{"formula": "CuSrH₃", "sg": "Cmc2₁", "case": "under 10 GPa", "xc": "DFT (PBEsol)", "static relative permittivity": 12}
{"formula": "Ba3La4S9", "sg": "R3", "xc": "r2SCAN meta-GGA", "static relative permittivity": 14}
{"formula": "TaNa₂RbSe₄", "sg": "I4̄2m", "case": "under 2 GPa", "xc": "DFT (PBEsol)", "static relative permittivity": 10}
{"formula": "α-VBiPbO₅", "xc": "DFT (PBEsol)", "static relative permittivity": 25}
{"formula": "SnCuLa₃Se₇", "sg": "P6₃", "case": "+2.4% (0001) biaxial strain, out-of-plane dimension fixed", "xc": "r2SCAN meta-GGA", "static relative permittivity": 19}
{"formula": "Y₂TeSeF₂", "sg": "C2/m", "case": "(010) in-plane biaxial strain of +0.5%", "xc": "r2SCAN meta-GGA", "remark": "doubtful", "static relative permittivity": 18}
{"formula": "BaTa₂O₆ (barium metatantalate)", "sg": "P3̄1m", "case": "(112̄0) in-plane biaxial strain of -1.5%", "experiment": "BaTa2O6 (phase not stated): static permittivity 22 (film)", "xc": "DFT (PBEsol)", "static relative permittivity": 16}
{"formula": "LiGaSe₂ (lithium gallium diselenide)", "sg": "P4̄m2", "xc": "DFT (PBEsol)", "remark": "doubtful", "static relative permittivity": 9}
{"formula": "Sn₃CdZnO₈", "sg": "Cm", "case": "[010] axis strained uniaxially by +0.5%", "xc": "r2SCAN meta-GGA", "static relative permittivity": 11}
{"formula": "CdBe₄Te₅", "sg": "I4̄m2", "xc": "DFT (PBEsol)", "static relative permittivity": 10}
{"formula": "CsRb2MgI5", "sg": "Immm", "xc": "r2SCAN meta-GGA", "static relative permittivity": 8}
{"formula": "MgLiKTe₂", "sg": "I4̄m2", "xc": "DFT (PBEsol)", "static relative permittivity": 12}
{"formula": "AlYTe₃", "sg": "P2₁/m", "xc": "DFT (PBEsol)", "remark": "doubtful", "static relative permittivity": 11}
{"formula": "Ti₂In₂O₇", "sg": "C2/m", "xc": "r2SCAN meta-GGA", "static relative permittivity": 13}
{"formula": "Al₂AuLiS₄", "sg": "I4̄", "xc": "DFT (PBEsol)", "static relative permittivity": 9}
{"formula": "ordered Mg₀.₅Hg₀.₅O", "sg": "R3̄m", "xc": "r2SCAN meta-GGA", "static relative permittivity": 8}
{"formula": "ordered Mg₀.₂Zn₀.₈Se", "sg": "R3m", "xc": "DFT (PBEsol)", "static relative permittivity": 10}
{"formula": "Cs₂TeCl₂Br₄", "sg": "I4/mmm", "xc": "DFT (PBEsol)", "static relative permittivity": 8}
{"formula": "SiCO4", "sg": "P1", "xc": "r2SCAN meta-GGA", "static relative permittivity": 4}
{"formula": "TaCa₂N₃", "sg": "C2/c", "xc": "r²SCAN+D3(BJ)-ATM", "static relative permittivity": 32}
{"formula": "Bi₂CdCaS₄Br₂", "sg": "C2/m", "xc": "DFT (PBEsol)", "static relative permittivity": 33}
{"formula": "BaLaCuS2Se", "sg": "Cmcm", "xc": "DFT (PBEsol)", "static relative permittivity": 15}
{"formula": "AlGaCdSTeSe₂", "sg": "P1", "xc": "DFT (PBEsol)", "static relative permittivity": 10}
{"formula": "In₂S₂Te", "sg": "I4₁md", "xc": "r²SCAN+D3(BJ)", "static relative permittivity": 8}
{"formula": "BiSbV2O8", "sg": "P2", "xc": "r2SCAN meta-GGA", "static relative permittivity": 25}
{"formula": "Sr₂GeO₄ (strontium orthogermanate)", "sg": "I4/mmm", "xc": "r²SCAN+D3(BJ)-ATM", "static relative permittivity": 15}
{"formula": "NbTaSr₂F₁₄", "sg": "Pm", "case": "(001) in-plane biaxial strain of +0.75%", "xc": "DFT (PBEsol)", "static relative permittivity": 10}
{"formula": "Ba2GaO3Br", "sg": "P4/nmm", "xc": "r²SCAN+D3(BJ)", "static relative permittivity": 16}
{"formula": "PbZr₂Ba₃O₉", "sg": "P3̄m1", "case": "(0001) in-plane biaxial strain of -2.25%", "xc": "r2SCAN meta-GGA", "static relative permittivity": 37}
{"formula": "AgBC₄N₄ (silver tetracyanoborate)", "sg": "P4̄3m", "case": "+2.25% strain along [111], no Poisson relaxation", "xc": "DFT (PBEsol)", "static relative permittivity": 3}
{"formula": "HgYCsF₆", "sg": "P312", "case": "+2% strain along [0001], no Poisson relaxation", "xc": "DFT (PBEsol)", "static relative permittivity": 8}
{"formula": "ZnNaRbS₂", "sg": "C2/c", "xc": "r2SCAN meta-GGA", "static relative permittivity": 9}